NbCoC2 (P4/mmm, tetragonal) | WC | DOS within ~0.4 eV of E_F: 0.579 states/eV per atom | alloy formation enthalpy from the Fm-3m parent compounds NbC and CoC: 186.1 meV per atom
Hf3Zr4N7 (R3, rhombohedral), O substitutional on N (site 2 of 3), 1 in 14 | DFT (r2SCAN) | DOS within ~0.4 eV of E_F: 0.318 states/eV per atom
Cu4Sn3Bi (Pmm2, orthorhombic) | LAK | DOS within ~0.4 eV of E_F: 0.352 states/eV per atom
Ca2MgPd3As4 (P-4m2, tetragonal) | HISS | DOS within ~0.4 eV of E_F: 0.283 states/eV per atom
PaP2 (P4/nmm, tetragonal), neutral P vacancy (5-fold site), 24-atom cell | DFT (r2SCAN) | DOS within ~0.4 eV of E_F: 0.945 states/eV per atom
Zr3Mn2Au (P4/mmm, tetragonal), neutral Zr vacancy (14-fold site), 24-atom cell | hybrid DFT (HSE06) | DOS within ~0.4 eV of E_F: 0.696 states/eV per atom | spin polarization P close to the Fermi level: -27.28 % | net μ_spin per cell: 21.69 μB | largest single-site spin moment (m_max): 3.875 μB
Nb2AuC (P63/mmc), B substituting for C, 1 in 8 | DFT (LDA) | DOS within ~0.4 eV of E_F: 0.580 states/eV per atom
Sr3Li2AuSn3 (R32) | r2SCAN+SOC | DOS within ~0.4 eV of E_F: 0.293 states/eV per atom
PtGaGe (F-43m, cubic), neutral Ge antisite on the Ga site, 24-atom cell | hybrid DFT (HSE06) | DOS within ~0.4 eV of E_F: 0.249 states/eV per atom
Ta3Nb4C2N5 (P3m1), Si substituting for C (site 1 of 2), 25% Si | DFT-PBEsol | DOS within ~0.4 eV of E_F: 0.377 states/eV per atom
Hf2W2C3Si (P63/mmc, hexagonal) | hybrid DFT (HSE06) | DOS within ~0.4 eV of E_F: 0.286 states/eV per atom | Voigt–Reuss–Hill shear modulus: 161.1 GPa | VRH Young's modulus: 398.7 GPa | elastic stiffness constant C11: 453.5 GPa | elastic stiffness constant C12: 148.3 GPa | elastic stiffness constant C13: 163.8 GPa
MoPd5Ag2 (I4/mmm, tetragonal) | hybrid DFT (HSE06) | DOS within ~0.4 eV of E_F: 0.527 states/eV per atom
Ca11LaAg8Ga4 (I4/mmm, tetragonal) | hybrid DFT (HSE06) | DOS within ~0.4 eV of E_F: 0.544 states/eV per atom
Zr8Bi (I4/mmm, tetragonal) | DFT (r2SCAN) | DOS within ~0.4 eV of E_F: 1.097 states/eV per atom
Ta2Nb3C2N3 (P3m1), neutral N vacancy (site 2 of 3), 40-atom cell | DFT-PBEsol | DOS within ~0.4 eV of E_F: 0.424 states/eV per atom
ScCoCuSn (F-43m) | r2SCAN+rVV10 | DOS within ~0.4 eV of E_F: 0.694 states/eV per atom
Mg4Zn3 (P6/mmm), neutral Mg vacancy (14-fold site), 42-atom cell | DFT (r2SCAN) | DOS within ~0.4 eV of E_F: 0.322 states/eV per atom
ZrTa3Ga2 (Fmm2, orthorhombic), Sn substitutional on Ta (next to 4 Ga, 8 Ta and 3 Zr), 1 in 18 | hybrid DFT (HSE06) | DOS within ~0.4 eV of E_F: 0.366 states/eV per atom
Cu2Al3 (P-3m1, trigonal), Ga substitutional on Al (6-fold site), 1 in 18 | DFT-PBEsol | DOS within ~0.4 eV of E_F: 0.270 states/eV per atom
Fe7PtNi6 (P4/mmm, tetragonal), Mn substitutional on Fe (site 1 of 4), 14.3% Mn | SCAN+rVV10 | DOS within ~0.4 eV of E_F: 0.627 states/eV per atom | spin polarization P close to the Fermi level: -46.81 % | net μ_spin per cell: 24.84 μB | largest single-site spin moment (m_max): 3.492 μB
Y2Sb (I4/mmm), Bi substituting for Sb, 1 in 10 | DFT (LDA) | DOS within ~0.4 eV of E_F: 1.099 states/eV per atom
Ca2RhPt3Sn4 (P-4m2, tetragonal), neutral Pt vacancy (4-fold site), 30-atom cell | rev-vdW-DF2 | DOS within ~0.4 eV of E_F: 0.474 states/eV per atom
Sb5Se8 (F-43m, cubic) | hybrid DFT (HSE06) | DOS within ~0.4 eV of E_F: 0.192 states/eV per atom
ZrSc15Pt8Zn4 (R3m, rhombohedral) | hybrid DFT (HSE06) | DOS within ~0.4 eV of E_F: 0.509 states/eV per atom